Calculated properties

MS2 predicts that Ti$_8$Ir$_2$AgAu (space group I4/mmm) (remark: doubtful: it includes the strain energy of another functional's geometry) has an E$_{mix}$ (ref. Ti$_4$IrAu and Ti$_4$IrAg, both P4/mmm) of -2.906 meV atom⁻¹.